[r2SCAN meta-GGA] K2CuAl3F12 in R-3m: average net Bader charge per K atom = 0.93 e, average net Bader charge per Cu atom = 0.83 e, average net Bader charge per Al atom = 2.64 e, average net Bader charge per F atom = -0.89 e
[r2SCAN meta-GGA] SrPtIrO6 in P312: B/G = 2.55, longitudinal wave speed c_L = 4.61 km s⁻¹, shear sound velocity = 2.34 km s⁻¹, average acoustic velocity = 2.62 km s⁻¹, Debye temperature θ_D = 323 K, glass limit of κ_lat = 0.89 W/(m·K)